r²SCAN+rVV10 run on near-interface As dangling bond back-bonded to one Al, one Ga and one In in Al2O3/As-terminated In0.5Ga0.5As(001), 1.0 Å into the In0.5Ga0.5As from interface 2, the lower As-terminated (001) face of In0.5Ga0.5As against Al2O3, total charge 0, reaction: As-H + NH3 → As-NH2 + H2 (remark: one path at one site in one model; not checked against measurements) finished: energy of the initial state with respect to a lone neutral passivated site and a free NH3 molecule = -0.16 eV, energy of the transition state with respect to a lone neutral passivated site and a free NH3 molecule = 2.14 eV, relative energy of the final state (zero = neutral passivated site alone + NH3 gas) = 1.21 eV
r2SCAN meta-GGA run on a Si dangling bond (backed by two Si and one O) near the interface of HfO2 on Si(001), 0.4 Å into the Si from interface 1, the upper (001) face of Si against HfO2, total charge 0, reaction: Si-H + NH3 → Si-NH2 + H2 (remark: one path at one site in one model; not checked against measurements) finished: energy of the initial state with respect to a lone neutral passivated site and a free NH3 molecule = 0.18 eV, energy of the transition state with respect to a lone neutral passivated site and a free NH3 molecule = 1.66 eV